Crystal & Symmetry & System & Method & Remark & Isotropic ¹⁷⁷Hf hyperfine coupling a [MHz] & Axial ¹⁷⁷Hf hyperfine coupling b (A∥ = a + 2b) [MHz] \\
\hline
monoclinic HfO2 & P21/c & Ca on Hf's site next to a vacancy of O, charge -1, spin 1/2, on the O site with 3 Hf at a mean 2.08 Å, about C1 symmetry, nucleus: Hf with 7 O at 2.04 to 2.25 Å, 3.38 Å from the atom with the most spin & r2SCAN on HSE06 geometries & hardly checked against measurements for such a metal; the orbital term is left out, and may be large; the isotropic part lacks core polarization & 17.7 & 0.46 \\